First-principles data

When the band of the bend of OH bonded to Si (mixed with the Si-O stretch of OH bonded to Si; the lower in wavenumber of 2 such; one mode per cell) on dehydrated surface of amorphous SiO2 with strained, exposed silicon sites and free OH groups at 1.4 nm⁻² (1.5 nm² cell) is calculated with r2SCAN+rVV10 (remark: one small patch, and a learned potential made the glass), the band composition (share of the assigned motion) is 73 %. When the band of the twist of NH2 bonded to Hf and Si (mixed with the N-N stretch of NH2 bonded to Hf and N; wag of NH2 bonded to Hf and N; the higher in wavenumber of 2 such; 2 modes per cell) at the reacting site after the step N-HfCl3* + N2H4 → N-HfCl2(NHNH2)* + HCl (earlier: HfCl4 binds at N-H and loses Cl as HCl) on β-Si3N4(0001) surface terminated with 6.0 NH2 and 6.0 NH per nm² (1.5 nm² cell) is calculated with r2SCAN+rVV10 (remark: the product may have lower forms), the band composition (share of the assigned motion) is 35 %. When the band of the antisymmetric stretch of H bonded to Mo and Si (mixed with the symmetric stretch of H bonded to Mo and Si; 4 modes per cell) at the reacting site after the step Si2H6 → SiH3* + SiH3* on bare Mo(110) (1.1 nm² cell) is calculated with r2SCAN+rVV10 (remark: the product may have lower forms), the band composition (share of the assigned motion) is 58 %. We ran r2SCAN+rVV10 on the band of the rock of CH3 bonded to Si (mixed with the antisymmetric Si-C stretch of CH3 bonded to Si; the 3rd highest in wavenumber of 3 such; 2 modes per cell) at the reacting site after the step S-H* + SiMe3(NMe2) → S-SiMe3* + HNMe2 on H2S/zb-ZnS(110) (one molecule per top-layer Zn, 1/3 dissociated into SH and H) (1.2 nm² cell) (remark: the product may have lower forms) and found that its band composition (share of the assigned motion) is 75 %. We ran r2SCAN+rVV10 on the band of the symmetric Mo-F stretch of F bonded to Mo (one mode per cell) at the reacting site after the step O-H* + O-MoF5* → (O)2MoF4* + HF (earlier: MoF6 binds at O-H and loses F as HF) on hydroxylated α-Al2O3(0001), with 15.3 bridging OH per nm² (1.4 nm² cell) (remark: the product may have lower forms; less sure, as it couples to atoms that were held) and found that its band composition (share of the assigned motion) is 61 %.